Simulation summary

[HSE06 at r2SCAN's lattice] 4H-SiC (P63mc), interstitial N next to interstitial O, 4H polytype, charge +1, Cs symmetry: average N–C bond length over 2 bonds to the defect N = 1.458 Å, length of the defect's O-C bond = 1.437 Å